Simulation summary

Formula	Case	Theory	Remark	Result
glassy ZrO<sub>2</sub>	reaction Zr-O + NH3 → Zr-NH2 + H-O of one molecule with one Zr-O bond, at one 2.02 Å bond picked for a low transition state, with the attacked Zr bonded to 6 O, and the leaving O to 3 Zr at angles of 130° and 132° to the bond, with the molecule beside it, before it reacts	r2SCAN+rVV10	a learned potential made the glass; other bonds change too	internuclear distance r between the attacked zirconium and the leaving oxygen 2.05 Å; distance from the molecule-derived N to the attacked Zr site 3.19 Å; internuclear distance r from the transferred H to the N of the attacking molecule 1.03 Å; internuclear distance r from the migrating H to the leaving-group O 2.00 Å
glassy Zr<sub>2</sub>Al<sub>2</sub>O<sub>7</sub>	reaction Zr-O + HF → Zr-F + H-O of one molecule with one Zr-O bond, at one 2.03 Å bond picked for a low transition state, with the attacked Zr bonded to 7 O, and the leaving O to 1 Al and 2 Zr at angles of 104° and 129° to the bond, in the product	r2SCAN+rVV10	a learned potential made the glass; other bonds change too; the molecule falls apart with no barrier; the attacked bond doesn't fully break	internuclear distance r between the attacked zirconium and the leaving oxygen 2.22 Å; distance from the molecule-derived F to the attacked Zr site 2.62 Å; internuclear distance r from the transferred H to the F of the attacking molecule 2.03 Å; internuclear distance r from the migrating H to the leaving-group O 1.01 Å